ωB97X-D3(BJ) gives the gas-phase oxidative addition Ir(MeCp) + SiH2Cl2 → IrH(SiHCl2)(MeCp) an entropy of reaction at 298 K and 1 bar of -195.6 J/(mol K) and a zero-point energy correction to the reaction enthalpy of 8.3 kJ/mol.

ωB97X-D3(BJ) gives the gas-phase reaction CH3CH2SH + Si(OCH3)(OSiH3)3 → Si(OH)(OSiH3)3 + CH3CH2SCH3 (second reactant: a molecular model of a methoxy group; surface modeled: silica) an entropy of reaction at 298 K and 1 bar of -0.1 J/(mol K) and a zero-point energy correction to the reaction enthalpy of 2.5 kJ/mol.

ωB97X-D3(BJ) predicts that the gas-phase silylation SnCl4 + Si2H6 → Sn(SiH3)Cl3 + SiH3Cl has an entropy of reaction at 298 K and 1 bar of 16.3 J/(mol K) and a zero-point energy correction to the reaction enthalpy of 2.4 kJ/mol.

ωB97X-D3(BJ) gives the gas-phase oxidative addition of HI to CuCl to form CuHClI (remark: a species has a lower, rearranged form; a species is a high-lying triplet, not what would really form) an entropy of reaction at 298 K and 1 bar of -106.7 J/(mol K) and a zero-point energy correction to the reaction enthalpy of 3.9 kJ/mol.

ωB97X-D3(BJ) gives the gas-phase ligand exchange Cu(iPr-amd) + AlH3 → CuH + AlH2(iPr-amd) (iPr-amd: N,N'-diisopropylacetamidinate) an entropy of reaction at 298 K and 1 bar of -11.4 J/(mol K) and a zero-point energy correction to the reaction enthalpy of 3.9 kJ/mol.

ωB97X-D3(BJ) gives the gas-phase reaction HfCpCl3 + Si(OH)(CH3)(OSiH3)2 → Hf(OSi(CH3)(OSiH3)2)Cl3 + CpH (second reactant: a molecular model of a silanol beside a methyl; surface modeled: a low-k organosilicate) an entropy of reaction at 298 K and 1 bar of -30.4 J/(mol K) and a zero-point energy correction to the reaction enthalpy of -0.9 kJ/mol.

ωB97X-D3(BJ) predicts that the gas-phase reaction HfCp2Cl2 + B(OH)(OSiH3)2 → Hf(OB(OSiH3)2)CpCl2 + CpH (second reactant: a molecular model of boron's hydroxyl; surface modeled: silica) has an entropy of reaction at 298 K and 1 bar of 21.4 J/(mol K) and a zero-point energy correction to the reaction enthalpy of -7.9 kJ/mol.

ωB97X-D3(BJ) gives the gas-phase protolysis Ru(dmpd)2 + HCOOH → Ru(HCOO)(dmpd) + Hdmpd (Hdmpd: 2,4-dimethyl-1,3-pentadiene, dmpd: 2,4-dimethylpentadienyl) an entropy of reaction at 298 K and 1 bar of 69.9 J/(mol K) and a zero-point energy correction to the reaction enthalpy of -6.4 kJ/mol.

ωB97X-D3(BJ) gives the gas-phase abstraction MoH2Cp2 + O → MoHCp2 + OH an entropy of reaction at 298 K and 1 bar of 33.1 J/(mol K) and a zero-point energy correction to the reaction enthalpy of -3.4 kJ/mol.

ωB97X-D3(BJ) predicts that the gas-phase silylation BBr3 + SiH4 → BBr2SiH3 + HBr has an entropy of reaction at 298 K and 1 bar of 35.4 J/(mol K) and a zero-point energy correction to the reaction enthalpy of -2.9 kJ/mol.

ωB97X-D3(BJ) gives the gas-phase activation of SiH$_2$Cl$_2$ by Ir(acac)(CO)$_2$ to give the oxidative-addition product Ir(SiH$_2$Cl)(acac)Cl(CO)$_2$ (acac: acetylacetonate) an entropy of reaction at 298 K and 1 bar of -167.4 J/(mol K) and a zero-point energy correction to the reaction enthalpy of 2.0 kJ/mol.

ωB97X-D3(BJ) gives the gas-phase reaction WCl5 + Si(OH)(NH2)3 → W(OSi(NH2)3)Cl4 + HCl (second reactant: a molecular model of a silanol on nitride; surface modeled: silicon nitride) an entropy of reaction at 298 K and 1 bar of -16.5 J/(mol K) and a zero-point energy correction to the reaction enthalpy of -11.6 kJ/mol.

ωB97X-D3(BJ) gives the gas-phase oxidative addition CoCp(CO) + H2O → CoHCp(OH)(CO) an entropy of reaction at 298 K and 1 bar of -160.9 J/(mol K) and a zero-point energy correction to the reaction enthalpy of 5.9 kJ/mol.

ωB97X-D3(BJ) gives the insertion channel of the gas-phase SiCl$_2$ + MoO$_2$I$_2$ reaction leading to MoO$_2$(SiCl$_2$I)I (remark: a species has a lower, rearranged form) an entropy of reaction at 298 K and 1 bar of -161.6 J/(mol K) and a zero-point energy correction to the reaction enthalpy of 4.8 kJ/mol.

ωB97X-D3(BJ) predicts that the gas-phase silylation Rh(acac)3 + SiH4 → Rh(SiH3)(acac)2 + Hacac (Hacac: acetylacetone (enol), acac: acetylacetonate) has an entropy of reaction at 298 K and 1 bar of 70.5 J/(mol K) and a zero-point energy correction to the reaction enthalpy of 7.8 kJ/mol.

ωB97X-D3(BJ) predicts that the gas-phase ligand exchange SiHCl3 + AlI3 → SiCl3I + AlHI2 has an entropy of reaction at 298 K and 1 bar of 8.3 J/(mol K) and a zero-point energy correction to the reaction enthalpy of -5.1 kJ/mol.